Simulation summary

When the (100) surface of KInSe [Cmcm] (12.1 Å film) is calculated with r2SCAN, the surface energy is 0.58 J m⁻².
When a (001) film of WAl (about 11 Å thick) is calculated with MS-B86bl, the near-Fermi-level density of states (DOS, window half-width ≈ 0.2 eV) is 0.557 states/eV per atom.